Computed values

Calculations on Hf5N4 [I4/m] with DFT (r2SCAN) yield an elastic constant (C11) of 430 GPa, an elastic constant (C12) of 134 GPa, an elastic constant (C13) of 166 GPa, an elastic constant (C33) of 381 GPa, an elastic constant (C44) of 121 GPa and an elastic constant (C66) of 154 GPa.